At the GGA-PBEsol level, Pt$_{3}$Co (space group P4/mmm, no. 123) shows an average DOS within approximately ±0.2 eV of the Fermi level of 1.145 states/eV per atom, a ⟨v$_{F}$⟩ of 3.786 10⁵ m/s, an electron spin polarization in an energy window around E$_{F}$ of -16.96 %, a G$_{H}$ of 102.6 GPa, a VRH-averaged elastic modulus E of 273.2 GPa and an elastic stiffness constant C$_{11}$ of 469.1 GPa.